DFT results

Bi2Se (P-3m1, trigonal) by PBEsol → lattice parameter a 4.168 angstrom, c-axis lattice parameter 23.98 angstrom
Cd3ZnSe2Te2 (P3m1, trigonal) by r²SCAN → lattice parameter a 4.398 angstrom, c-axis lattice parameter 14.52 angstrom